A neutral Pt-on-Pd antisite in MgPt6Pd (space group Fm-3m) (32-atom cell) was studied in DFT (PBEsol), where its near-Fermi-level density of states (DOS, window half-width ≈ 0.4 eV) equals 0.965 states/eV per atom.
La4As2SbP (space group P4/mmm) was studied in DFT (PBEsol), where its mixing enthalpy with respect to P4/mmm La2AsSb and P4/mmm La2AsP equals 25.39 meV atom⁻¹.